formula, symmetry, case, theory, result
Rb₃SeS₂, P31m, start: HSE06, derived from G0W0@HSE06, G₀W₀ quasiparticle gap opening relative to HSE06 1.55 eV
indium niobium oxide InNbO₃, R3m, -, HSE06, calculated smallest direct gap 1.52 eV
CsHg₃SbO₆, R3̄, -, r2SCAN+rVV10, density ρ 6.41 g/cm^3; decomposition energy (negative if stable) 48 meV per atom; energy of cohesion 3.08 eV atom⁻¹
Li2WO4-IV, C2/c, -, PBE, density ρ 5.80 g/cm^3; decomposition energy (negative if stable) 9 meV per atom; energy of cohesion 5.69 eV atom⁻¹